Computed values

PBEsol run on Ti6AgAu [Pm-3] finished: bulk modulus B_0 = 142 GPa
MACE-MPA-0 (machine-learned potential) run on monoclinic Ca2O3Zn [C2/m, monoclinic] finished: bulk modulus B_0 = 118 GPa
PBEsol run on cubic Ni4YbZn [F-43m, cubic] finished: bulk modulus B_0 = 152 GPa
PBEsol run on orthorhombic Si6TaTi2 [C222, orthorhombic] finished: bulk modulus B_0 = 169 GPa
PET-OMAD-S (machine-learned potential) run on rhombohedral Al2As2Ga3N3 [R3m, rhombohedral] finished: bulk modulus B_0 = 109 GPa
PET-OMat-S (machine-learned potential) run on monoclinic CdCu2GeS3Te [Cm, monoclinic] finished: bulk modulus B_0 = 60 GPa
HISS run on orthorhombic AlAsGa3P2Sb [Pmm2, orthorhombic] finished: bulk modulus B_0 = 81 GPa
SevenNet-l3i5 (machine-learned potential) run on tetragonal BaRh2Sn2 [I4/mmm, tetragonal] finished: bulk modulus B_0 = 54 GPa
r²SCAN run on orthorhombic AlBiGaP [Pmm2, orthorhombic] finished: bulk modulus B_0 = 61 GPa
MACE-MPA-0 (machine-learned potential) run on tetragonal titanium orthosilicate [I-4m2, tetragonal] finished: bulk modulus B_0 = 207 GPa
rigid-ion Morse (force field) run on Mg2ZrO4 [Pbam] finished: bulk modulus B_0 = 143 GPa
PBEsol run on orthorhombic F6Pb2Sr [Immm, orthorhombic] finished: bulk modulus B_0 = 75 GPa
PBEsol run on rhombohedral Al4InSb5 [R3m, rhombohedral] finished: bulk modulus B_0 = 51 GPa
MACE-MPA-0 (machine-learned potential) run on RbCd4P2Sb [R-3m] finished: bulk modulus B_0 = 34 GPa
PBEsol run on triclinic CsS2SnTe [P1, triclinic] finished: bulk modulus B_0 = 14 GPa
PET-MAD-S 1.6 (machine-learned potential) run on trigonal InKO2 [P-3m1, trigonal] finished: bulk modulus B_0 = 95 GPa